Simulation summary

Calculations on Mo$_{2}$VSi$_{2}$ [P4/mbm, No. 127] with SCAN+rVV10 yield an E$_{f}$ of -0.34 eV atom⁻¹. With PBEsol, we obtain for an atomically thin sheet of magnesium dichloride (ε$_{biax}$ = +0.5% in plane) an electron effective mass of 0.39 m0.